Calculated properties

methylated amorphous SiO2 (a model of SiOCH), with 2.8 Si-CH3 and 1.4 OH per nm², reaction Ru(tmm)(CO)3 → Ru(tmm)(CO)2* + CO (Ru(tmm)(CO)3 = tricarbonyl(trimethylenemethane)ruthenium) at a full inhibitor layer of (dimethylamino)dimethyl(3,3,3-trifluoropropyl)silane (bound by SiMe2(C2H4CF3)(NMe2) + H* → SiC5H10F3* + C2H7N; 0.7 per nm²), 1.45 nm² cell, gas at 10 Pa
functional: transition-state theory on r2SCAN+rVV10
remark: not checked against measurements; one patch of a glass that a learned potential made; the slab may have a lower form; with estimated vibrations
Arrhenius activation energy E_a with the adsorbed state as initial state, T = 250 °C: 1.91 eV
log10 of the first-order pre-exponential factor for reaction of the adsorbed species in s⁻¹ at 250 °C: 13.1
log k (base 10, k in s⁻¹) for the surface reaction from the adsorbed state at 250 °C: -5.4
log10 of the reverse rate constant in s⁻¹ at 250 °C: 12.3
Arrhenius-form activation energy for release of the gaseous product from the surface at 250 °C: 0.16 eV
log10 of the frequency factor for desorption of the gaseous product in s⁻¹ at 250 °C: 14.0

amorphous Si₃N₄ surface with 4.3 NH₂ nm⁻² and 4.3 NH nm⁻², reaction N-H* + Ru(C6H6)(chd) → N-Ru(C6H6)(chd·H)* (Ru(C6H6)(chd) = (benzene)(1,3-cyclohexadiene)ruthenium), 1.16 nm² cell, gas at 10 Pa
functional: transition-state theory on HSE06-D3(BJ)//r2SCAN+rVV10
remark: r2SCAN+rVV10 missed its lab check on sticking probabilities; a lower path may exist; its edge-sharing tetrahedra may be unusually reactive; one patch of a glass that a learned potential made; other bonds change too; the slab has a lower form
Arrhenius activation energy E_a with the adsorbed state as initial state, T = 250 °C: 1.88 eV
log k (base 10, k in s⁻¹) for the surface reaction from the adsorbed state at 250 °C: -4.8
log10 of the reverse rate constant in s⁻¹ at 250 °C: 5.4
log10 of the forward rate per site in s⁻¹ at 250 °C, ignoring the reverse reaction: -9.8